| compound | symmetry | case | theory | remark | result | expt. |
|---|---|---|---|---|---|---|
| EuMg₂Al₂N₄ | No. 8 | - | r²SCAN+rVV10 | - | ρ 4.73 g/cc; energy relative to competing phases 9 meV per atom; crystal binding energy relative to isolated atoms 4.95 eV atom⁻¹; N(EF) 0.08 per eV per atom | - |
| InAl₂N₃ (110) | No. 36 | - | LDA | - | surface energy γ 2.15 J/m^2 | - |
| ScMg₂Ag | No. 63 | face: (0 1 0) | r2SCAN | - | surface energy of the most stable (010) termination 0.82 J/m^2; work function Φ of the (010) surface (lowest-energy termination) 3.55 eV | - |
| CuHg₂₄Cd₇Se₃₂ | No. 8 | - | r²SCAN+rVV10 | - | shear modulus of elasticity 11 GPa; E 32 GPa | - |
| ScAl3N4 | Amm2 | - | the study of doping limits (r²SCAN, against HSE06's band edges) | - | n-type Fermi-level limit below EC -1.02 eV; p-type doping limit above the VBM 0.95 eV; higher of the two doping limits, each measured into the gap from its band edge 0.95 eV | - |
| hübnerite (MnWO₄) | - | - | r2SCAN | - | ρ 7.35 g/cc; energy relative to competing phases -89 meV per atom; crystal binding energy relative to isolated atoms 6.06 eV atom⁻¹ | density 7.25 g/cm³ (huebnerite) |
| Zr₂Co₂In | No. 127 | - | r²SCAN, harmonic | - | lowest optical phonon frequency ω_opt(Γ) in r2SCAN (< 0 if imaginary) 100 cm-1; highest optical phonon frequency at the Gamma point calculated with r2SCAN without LO/TO splitting 261 cm-1; minimum r2SCAN phonon frequency at cell-doubling zone-boundary points (negative if imaginary) 66 cm-1; largest imaginary phonon frequency (r2SCAN, given as negative, 0 if none) 0 cm-1; maximum phonon wavenumber at the r2SCAN level 263 cm-1; average phonon frequency ⟨ω⟩ calculated with r2SCAN 156 cm-1 | - |
| BaPdSn3 | I4mm | (112) surface | RPBE | on the Pd side of (112), C next to Pd, O to Ba and Sn | DFT-RPBE CO₂ dissociation barrier relative to the adsorbed molecule 1.47 eV; RPBE activation energy for CO₂ dissociation from the gas phase 1.341 eV; ETS for CO₂ dissociation in RPBE 1.34 eV | - |
| Mg₃Te₂Se | No. 9 | K interstitial | r²SCAN+rVV10, against HSE06's band edges | - | EC − ED 0.34 eV; deepest defect level measured from the nearest band edge 0.34 eV | - |
| rock-salt SnSe | - | - | HSE06 | without spin-orbit coupling | calculated VBM–CBM gap 0.00 eV | SnSe (Pnma): band gap 0.9 eV (indirect) |
| Pb₂Cu₄CdZnSe₈ | No. 111 | - | r2SCAN | - | shear modulus of elasticity 19 GPa; E 52 GPa | - |
| Fe₆CoGe (0001) | No. 166 | - | RPBE | on (0001), next to Fe | RPBE dissociative adsorption energy of N₂ (adjacent fragments) 0.42 eV | - |
| stannite-type Cu₂ZnGeTe₄ | - | - | r²SCAN+rVV10 | - | enthalpy of formation -0.20 eV atom⁻¹ | - |
| Ga₃AlP₄ | No. 121 | N interstitial | the study of a defect (r²SCAN, against HSE06's band edges) | - | defect formation energy (DFE) with EF at the center of the band gap, under defect-favoring growth conditions 3.54 eV; ΔEf of the interstitial (EF at mid-gap, μ of the pure element) 1.77 eV | - |
| La₄Ga₂O₉ (011) | No. 14 | - | r2SCAN | - | E_vac − E_VBM 4.92 eV | - |
| NaInCl₄ (111) | No. 60 | - | r²SCAN+rVV10 | - | surface energy γ 0.24 J/m^2 | - |